First-principles data

crystal	space group	functional	valence-band separation E$_{v1}$ − E$_{v2}$ [eV]
NaY(PO$_{4}$)F	C2/m	r2SCAN meta-GGA	0.00
Tl$_{2}$S$_{3}$	Cmc2$_{1}$	r2SCAN+rVV10	0.00